First-principles data

Sc3As4 in I-43d; HSEsol; calculated bandgap energy: 0.00 eV
triclinic C12H10N2Te2 in P1; HSE06+D3; calculated bandgap energy: 2.52 eV